DFT results

Calculations on LuOAt (#129) with HSE06 hybrid DFT yield a computed single-layer band gap of 3.43 eV.

With r2SCAN with HSE06 band edges, we obtain for a La vacancy (V_La) in La4Zr3O12 (#1) (site 1a at 0.1 0.27 0.57) (remark: further charges may be stable) a number of singly occupied orbitals in the +3 charge state of 0.00, a number of singly occupied orbitals in the +2 charge state of 1, a number of singly occupied orbitals in the 0 charge state of 1, a number of singly occupied orbitals in the -1 charge state of 0.00 and a number of singly occupied orbitals in the -3 charge state of 0.00.

Calculations on AgAlTeS(110) (#9) (outermost layer Te, subsurface Al, from the bulk band edges) with r2SCAN+rVV10 yield an ionisation energy of 5.78 eV.

With r2SCAN meta-GGA, we obtain for CaAgAu2Ga2(10-10) (#164) (outermost layer CaAg, subsurface AuGa) a work function φ of 3.10 eV.

With r2SCAN with HSE06 band edges, we obtain for antisite Se on the Zn sublattice (Se_Zn) in ordered ZnSe0.2S0.8 (#119) (site 4e at 0 0 0.2, in the growth that favours it most) a ΔH_f (E_F = E_VBM + E_g/2) of 2.06 eV.

Calculations on diffusion of interstitial vanadium in InP (q = +2, unpaired electrons: 3) with r2SCAN meta-GGA yield an energy barrier for migration in three dimensions of 1.02 eV.

With r2SCAN meta-GGA, we obtain for La4RuAu3(001) (#6) (outermost layer La, subsurface Au) a mean specific surface energy of 0.97 J/m^2 and a mean direction-averaged surface stress (tensile positive) of 1.1 N/m.

Calculations on MgHfN2(001) (#141) (outermost layer N, subsurface MgHf) with r2SCAN meta-GGA yield an occupied surface-state energy referenced to the valence band top of 0.20 eV and an isotropic part of the surface stress tensor (positive for tension) of 3.7 N/m.